Calculated properties

Compound & Symmetry & Method & Atomic volume [Å³ per atom] \\
\hline
Nb$_2$TaCN$_2$ & P3m1 & MACE-MPA-0 (machine-learned potential) & 11 \\